Computed values

We ran HSE06 on Ga substituting for Zn in Cu7Zn (Fm-3m) (1 in 4) (remark: doubtful: it includes the strain energy of another functional's geometry) and found that its substitution energy is -0.28 eV. When the W_Ta defect in TiSi3TaC5 (P3m1) (1 in 4) is calculated with PBEsol, the substitution energy is 0.71 eV. We ran r2SCAN+rVV10 on the Ga_Nb defect in NbS (P3m1) (1 in 18) and found that its substitution energy is 2.42 eV. We ran PBEsol on the Zn_Co defect in Co2P2O7 (C2/m) (1 in 6) and found that its substitution energy is -2.09 eV. We ran HSE06 on the Ta_Sr defect (site 1 of 2) in Sr3Fe2CoO9 (P-3m1) (1 in 9) (remark: doubtful: the cells may be in different spin or electronic states, so their differences needn't come from the stated change) and found that its substitution energy is 0.05 eV. We ran AM05 on the Br_Se defect (site 3 of 3) in Cd2Hg3Se3Te2 (Cm) (1 in 9) (remark: doubtful: it includes the strain energy of another functional's geometry) and found that its substitution energy is -0.21 eV. We ran GAM on the Ni_Pd defect (next to 4 Au, 7 Pd and 1 W) in WPd4Au (Pmmm) (1 in 24) (remark: doubtful: it includes the strain energy of another functional's geometry) and found that its substitution energy is 0.44 eV. When the Pd_Ni defect in Y12Ni6Sn (Im-3) (1 in 12) is calculated with r2SCAN, the substitution energy is -0.93 eV. We ran LDA on the P_N defect in Hf6InN (R-3) (1 in 4) (remark: doubtful: it includes the strain energy of another functional's geometry) and found that its substitution energy is 3.13 eV. When the Ag_Mg defect (site 5 of 7) in Mg14ZrAl (Amm2) (1 in 28) is calculated with SevenNet-l3i5 (machine-learned potential), the substitution energy is -0.34 eV. When the Au_Ni defect in Co4NiAg3 (Pmm2) (1 in 4) is calculated with PBEsol, the substitution energy is 0.03 eV. When Cu substituting for Cd (site 2 of 2) in BeCd3O4 (Pmn21) (1 in 12) is calculated with MS-B86bl (remark: doubtful: it includes the strain energy of another functional's geometry), the substitution energy is 1.45 eV. When the Mn_Rh defect in ScRh2CoB (P4/mmm) (1 in 12) is calculated with SevenNet-l3i5 (machine-learned potential), the substitution energy is 1.02 eV. We ran MACE-MPA-0 (machine-learned potential) on the Cd_Ta defect in α-Ta2C (P-3m1) (1 in 18) and found that its substitution energy is 3.24 eV. We ran r2SCAN on the Al_Si defect (site 2 of 2) in Mg3Y2Si3N8 (Pm) (1 in 6) and found that its substitution energy is 1.24 eV. When the Au_Pd defect in Ti6PdIn (Pm-3) (1 in 4) is calculated with r2SCAN+rVV10, the substitution energy is -0.29 eV. We ran HSE06 on the Ir_Pt defect in Zr2PtSi2 (P4/mbm) (1 in 6) and found that its substitution energy is -0.16 eV. We ran MACE-MPA-0 (machine-learned potential) on the Pb_Si defect (site 5 of 6) in Si3GeSn2 (P3m1) (1 in 18) and found that its substitution energy is 0.66 eV. We ran LAK on the Sb_Sn defect in SnS2 (I-42d) (1 in 10) (remark: doubtful: it includes the strain energy of another functional's geometry) and found that its substitution energy is 1.69 eV. When F substituting for O (site 3 of 4) in BaGa4O7 (C2/c) (1 in 14) is calculated with r2SCAN, the substitution energy is 1.08 eV. We ran r2SCAN on the Pb_Sn defect in Si4Ge3Sn (C2) (1 in 6) and found that its substitution energy is 0.71 eV. We ran PET-OMat-S (machine-learned potential) on the Pd_Pt defect in Cr3Si-type Ta3Pt (1 in 8) and found that its substitution energy is 1.19 eV. We ran PBEsol on the In_Zn defect (site 1 of 2) in Zn2SnSiAs4 (I-4) (1 in 8) (remark: doubtful) and found that its substitution energy is 0.82 eV. We ran r2SCAN+SOC on the Ti_Ta defect in Ta2WMo2Si3 (C2/c) (1 in 8) (remark: doubtful: it includes the strain energy of another functional's geometry) and found that its substitution energy is -0.50 eV. We ran PET-OMat-S (machine-learned potential) on the Tl_Hg defect (site 2 of 2) in Hg3ZnSe4 (I-42m) (1 in 12) and found that its substitution energy is 0.08 eV. We ran r2SCAN on the Pt_Ge defect in Mn3Ge (Pm-3m) (1 in 8) (remark: doubtful) and found that its substitution energy is -0.66 eV. When the Mg_Sc defect in MgCu2-type ScNi2 (1 in 8) is calculated with PBEsol, the substitution energy is 0.66 eV. When the P_Sb defect (site 1 of 7) in In7GaAsSb7 (Cm) (1 in 21) is calculated with PBEsol, the substitution energy is -0.14 eV. We ran HSE06 on the Re_Ni defect in B2 NiAl (Pm-3m) (1 in 16) and found that its substitution energy is 1.26 eV. We ran PET-OMAD-S (machine-learned potential) on the In_Ge defect in GeSi5 (P2) (1 in 8) and found that its substitution energy is 1.01 eV. When the Ge_P defect in NaHgPO4 (Cmcm) (1 in 4) is calculated with LDA (remark: doubtful: it includes the strain energy of another functional's geometry), the substitution energy is 5.22 eV. We ran optPBE-vdW on the Li_Al defect in chalcopyrite AgAlSe2 (1 in 8) and found that its substitution energy is 1.55 eV.